DFT results

Compound, Space group, System, Theory, Remark, Result
InFe2Mn, Fm-3m, -, LAK, not the ground state, theoretical energy band gap 0.0 eV
Al4N3P, P-43m, at 12 GPa, DFT-PBEsol, -, volume 12 Å³ per atom
ZnAu2Ti, Fm-3m, -, PET-OMAD-S (machine-learned potential), -, volume 16 Å³ per atom
Ta3Te, Pm-3n, -, LAK, -, formation energy per atom 0.1 eV atom⁻¹
TeBr3, Cm, at 2 GPa, LC-ωPBE, -, theoretical energy band gap 7.3 eV
cadmium orthogermanate, I-42m, -, DFT-HSE06, -, theoretical minimum direct energy gap 3.181 eV; hole conductivity effective mass (directional harmonic mean) 2.125 mₑ; Hill-averaged shear modulus G_H 20.34 GPa; E_VRH 56.04 GPa; elastic tensor component C11 113.8 GPa; elastic tensor component C12 76.79 GPa
AlCuCaBa, R3m, -, DFT-r2SCAN, -, density of states N(E) averaged over approximately E_F ± 0.2 eV 0.835 states/eV per atom; mean carrier speed at the Fermi energy 3.122 10⁵ m/s; ħω_p (directional average) 2.945 eV; intraband plasma energy for polarisation parallel to the basal plane 3.078 eV; ω_p ∥ c 2.659 eV; orientation-averaged ρλ product 25.59 10⁻¹⁶ Ω m²
Ra2Cu4AsP3, Amm2, -, r²SCAN+rVV10, -, formation energy per atom -0.6 eV atom⁻¹